Calculated properties

r2SCAN+rVV10 predicts that a 6-atom Re cluster on bare wurtzite ZnO(10-10) (remark: this method missed its lab check; reactions weren't searched for, so a lower one may exist) has a ΔE (surface-bond-breaking vs lowest-energy intact configuration) of -2.68 eV.
LAK ΔSCF on r2SCAN geometries predicts that an O atom (neighbours Zn at 1.86 Å (which has 2 O), Zn at 1.90 Å (4 O), Zn at 2.05 Å (4 O), Zn at 2.10 Å (4 O); 2.67 Å from the defect) at an O vacancy (charge 0; the missing O was bonded to 1 Ga and 3 Zn; nearest metals Zn at 1.4 Å, Ga at 1.7 Å, Zn at 2.5 Å, Zn at 2.7 Å and Zn at 2.8 Å) in amorphous gallium-zinc oxide (1:2 Ga:Zn) (remark: not checked against measurements; a learned potential made the glass) has a ΔBE(O 1s) relative to the O mean in the defect-free film of -0.18 eV.